Q: What does HSE06 give for the (01-11) facet of Ba<sub>3</sub>Y<sub>2</sub>WO<sub>9</sub> (space group P-3m1, No. 164) (terminated by O over Ba, from the bulk band edges)?
A: The electron affinity χ is 1.10 eV.

Task: estimate the r2SCAN+rVV10 result for NaTcCl<sub>4</sub> (space group P-1, No. 2).
Answer: NN Tc–Tc separation 2.16 Å, first-neighbor distance r(Tc–Cl) 2.32 Å and first-neighbor distance r(Na–Cl) 2.84 Å